Simulation summary

According to ωB97M-V/SMD//B3LYP-D4 with 12 explicit outer waters plus a DLPNO-CCSD(T) correction found without them, the complexation reaction [MoO(O<sub>2</sub>)<sub>2</sub>(H<sub>2</sub>O)<sub>2</sub>] + H<sub>2</sub>O<sub>2</sub> ⇌ [MoO(H<sub>2</sub>O<sub>2</sub>)(O<sub>2</sub>)<sub>2</sub>(H<sub>2</sub>O)] + H<sub>2</sub>O in aqueous medium (ligand, in any protonation state: peroxide) (remark: not checked against measurements, and ωB97M-V/SMD's mean absolute error on binding constants is 1.8 log units) has a log K at 25 °C of -3.1. At the PBE0-D3(BJ)//ωB97X-D3(BJ) level, the gas-phase ion-pair formation e⁻ + Zn(Me-amd) → Zn⁺ + Me-amd⁻ + e⁻ (Me-amd: N,N'-dimethylacetamidinato) (remark: not checked against measurements) shows a reaction threshold energy from thermochemistry at 0 K of 8.89 eV. At the B2GP-PLYP-D3(BJ)//ωB97X-D3(BJ) level, the gas-phase ion-pair formation e⁻ + AlH(OtBu) → AlH⁻ + OtBu⁺ (rearranged) + e⁻ (remark: not checked against measurements) shows a reaction threshold energy from thermochemistry at 0 K of 9.31 eV. At the r2SCAN+rVV10 level, one Pd atom on free-standing pristine monolayer 1H-WSe2, at 2% biaxial tension (where it lands, in a periodic sheet of 81 atoms) shows an E<sub>HOMO</sub> vs. vacuum level on the side with the atom of -5.27 eV and a LUMO energy relative to the vacuum level on the atom's side of -3.88 eV. According to scalar-relativistic r2SCAN, the isolated neutral Ar–Ru diatomic system (lowest state found, repulsive part of V(R), classical collision of moving Ru with stationary Ar, lab-frame projectile energy) (remark: not checked against measurements) has a −(1/N)(dE/dx)_n at E = 353 eV of 554 eV Å², a −(1/N)(dE/dx)_n at E = 1059 eV of 1030 eV Å², a −(1/N)(dE/dx)_n at E = 3530 eV of 1830 eV Å² and a −(1/N)(dE/dx)_n at E = 10590 eV of 2670 eV Å². According to r2SCAN+rVV10, a neutral Si atom on Ga's site in clean GaAs(110) (1.35 nm² cell) (remark: this method missed its lab check; may include the trapping of the dopant's carrier) has an E<sub>seg</sub>(6→surface), negative = favourable of -0.81 eV, a ΔE<sub>seg</sub> from layer 6 to layer 2, negative when the atom prefers layer 2 of -0.47 eV, an E(layer 3) − E(layer 6) of -0.31 eV and an energy of the atom in the fourth layer relative to the sixth layer of -0.21 eV. According to ωB97X-D3(BJ), the reaction of TaCl<sub>5</sub> with H<sub>2</sub>O<sub>2</sub> to form Ta(OOH)Cl<sub>4</sub> and HCl in the gas phase has a length of the newly formed Ta–O bond in the first product of 1.95 Å, a Mayer bond order (MBO) of the newly formed Ta–O bond in the first product of 1.36, a partial atomic charge (Hirshfeld) on Ta in product 1 of 0.62 e, a r(H–Cl) for the bond formed in the second product of 1.28 Å and a Mayer bond order of the second product's new hydrogen–chlorine bond of 0.99. According to transition-state theory on HSE06-D3(BJ)//r2SCAN+rVV10, the reaction O-H* + HfCl4 → O-HfCl3* + HCl at a full inhibitor layer of aniline (bound by aniline + OH* → C6H6N* + H2O; 4.5 per nm²), less one molecule per cell, on amorphous Al2O3 with 7.2 OH per nm² (1.11 nm² cell, gas at 10 Pa) (remark: not checked against measurements; a higher saddle may lie on the way; from a constrained structure, not a true saddle; one patch of a glass that a learned potential made; the slab has a lower form; with estimated vibrations) has a log10 of the net rate per site in s⁻¹ at 150 °C, ignoring competing reactions of 1.2, a log10 of the net rate per site in s⁻¹ at 250 °C, ignoring competing reactions of 3.4 and a log10 of the net rate per site in s⁻¹ at 350 °C, ignoring competing reactions of 4.0. According to CCSD(T)//PBE0-D3(BJ), the gas-phase reaction TiCl4(SMe2) → TiCl4 + Me2S (remark: not checked against measurements) has an enthalpy of bond dissociation at 298 K of 50.4 kJ/mol. At the B3LYP-D4/C-PCM level, the first transition state in the aqueous cleavage of the Si-H bond of Si(GeH3)F2-H (a cluster model of SiGe) by water (3 further explicit waters, in pure water, associative path; at this point: Si-O forms and 2 H transfers) shows a distance between the central Si and the leaving H of 1.486 Å, an imaginary frequency magnitude of 544 1/cm, a bond-forming Si–O distance of 1.817 Å and an attack angle relative to the bond to the leaving group of 92 deg. At the r2SCAN+rVV10//rev-vdW-DF2 level, the splitting of surface-bound OH into adsorbed hydrogen and oxygen atoms on Al-terminated Al<sub>3</sub>Ta(110) (remark: not checked against measurements) shows a ΔE<sub>r</sub> (each adsorbed species calculated separately) of 0.00 eV. At the rev-vdW-DF2 level, isolated Au adatom on an unsupported hBN monolayer shows a q at E<sub>F</sub> = E<sub>VBM</sub> + E<sub>g</sub>/2 of 0.00 e. According to transition-state theory on rev-vdW-DF2//r2SCAN+rVV10, aniline adsorbed on 4H-SiC(0001) with 1 ML of H (one atop each surface Si) (surface cell area 0.98 nm², p = 10 Pa) (remark: not checked against measurements; on the hexagonally stacked one of this polytype's two terraces) has a log10 θ<sub>eq</sub> of the intact molecule at 250 °C, neglecting reactions of -8.9. According to ωB97M-V//ωB97X-D3(BJ), the gas-phase dissociative ionization e⁻ + C5F10O → i-C3F7 + CF3CO⁺ + 2 e⁻ (parent molecule: perfluoro(3-methyl-2-butanone)) has a reaction threshold energy from thermochemistry at 0 K of 11.85 eV. According to rev-vdW-DF2, the WO(CH<sub>3</sub>)Cl<sub>3</sub>* fragmentation step giving WOCl<sub>3</sub>* + CH<sub>3</sub>* on an W(110) slab (remark: this method puts whole depositions too far uphill) has a ΔE<sub>r</sub> (each adsorbed species calculated separately) of -1.11 eV. According to r2SCAN+rVV10, the reaction O-[C3H9Si]* + MoO2Cl2 → O-MoOCl2(O[C3H9Si])* at a full inhibitor layer of (dimethylamino)trimethylsilane (bound by SiMe3(NMe2) + H* → SiC3H9* + C2H7N; 2.7 per nm²) on native oxide of tungsten, modeled as amorphous WO<sub>3</sub> with 4.1 OH per nm² (1.46 nm² surface unit cell) (remark: one patch of a glass that a learned potential made) has a transition-state Si-O distance of the reacting pairs, shorter of the two of 1.84 Å, a transition-state Si-O distance of the reacting pairs, longer of the two of 2.14 Å and a r‡(Mo–O) for the reacting atoms of 3.31 Å. At the DD-RSH-CAM level, a hydrogen-for-oxygen substitution in t-ZrO<sub>2</sub> (remark: the carriers may be the host's own; a further charge may be stable; this method missed its lab check) shows a most positive stable charge state of 3 e and a lowest stable net charge of -1 e. At the r2SCAN + Boltzmann transport with a constant relaxation time level, Ca3Ir4Ge4 in I-43m (r2SCAN structure) (remark: this method missed its lab check on Hall coefficients for a constant mean free path) shows a 295 K ordinary Hall coeff. (low field, − for electrons, + for holes) of -20.8 ×10⁻¹⁰ m³/C. At the DFT-HSE06 level, an O dangling bond (backed by one Si) with added H near the interface of SiO2 on Si(001) (model 4) (at a depth of 3.1 Å in amorphous SiO<sub>2</sub> from interface 2) (remark: one site in one model; shallow levels aren't counted; a lower structure may be missing) shows a charge state of lowest formation energy over the whole Si band gap of 0.00 e. According to PBE0-D3(BJ)//ωB97X-D3(BJ), dissociative electron attachment to gas-phase Ru(CO)<sub>3</sub>(py) yielding Ru(CO)<sub>3</sub>⁻ and pyridine (py: pyridine) (remark: not checked against measurements) has a reaction threshold energy from thermochemistry at 0 K of -0.19 eV. According to ωB97M-V//ωB97X-D3(BJ), the gas-phase dissociative ionization e⁻ + WO2(OH)(OtBu) → WO(OH)(OtBu)⁺ + O + 2 e⁻ (remark: not checked against measurements) has a reaction threshold energy from thermochemistry at 0 K of 14.16 eV. According to DFT-PBEsol, a rutile TiO<sub>2</sub> supercell (8 formula units) with 1 Y and 1 V substituting for Ti atoms (most stable configuration found, cell and ions fully relaxed, Cm symmetry, ideal rutile axes (a ≤ b)) (remark: not checked against measurements; functionals give different forms of the rutile cell; the cell is polar, so this may be a frozen ferroelectric's response; undoped rutile TiO2 comes out much too soft; includes local shifts around the defects) has an ionic polarization P<sub>ion</sub> (nominal charges) of 10.9 μC/cm². According to HISS, N on O's site in amorphous In-Zn oxide (In:Zn = 1:1) (mean over sites, Fermi level at the conduction band minimum, against ½N2 and ½O2) (remark: a learned potential made the glass; not checked against measurements, and a related check on crystals missed) has an E<sub>form</sub>, charge state +1 of 5.81 eV and an E<sub>form</sub>, charge state -1 of 4.06 eV. According to rev-vdW-DF2, TiI4 on the Si/Ti-terminated C54 TiSi2(131) surface (a < b < c setting) (remark: this method missed its lab check; some starts fell apart, so it may be short-lived) has an adsorption energy E<sub>ads</sub> (negative = bound) of -4.06 eV and a formation energy relative to Ti(s), HI(g) and H<sub>2</sub>(g) of -8.54 eV.